DFT (LDA) run on rhombohedral V2O3, ε_biax = +1% in the (11-20) plane (remark: doubtful) finished: strain energy per atom = 2.350 meV per atom, average of the two in-plane principal stresses (tension taken as positive) = 4.104 GPa
PBEsol+SOC run on Co3Zn2B2 in Cmmm finished: magnetic moment = 0.2 Bohr magnetons per atom